| Formula | System | Functional | net Bader charge on the Sc atom [e] | net Bader charge of all ligands [e] | Outward atomic displacement of Sc [Å] | Shortest Sc-surface bond distance, d$_{min}$ [Å] | Number of unbroken bonds between the Sc atom and the surface |
|---|---|---|---|---|---|---|---|
| clean Sc$_{2}$O$_{3}$(111) surface of the bixbyite phase | top Sc atom (originally bonded to 5 O) carrying 1 OCH3 (the surface has 1 H on its O atoms), in-plane supercell area: 1.67 nm2 | r²SCAN+rVV10 | 2.07 | -0.76 | -0.06 | 2.00 | 4 |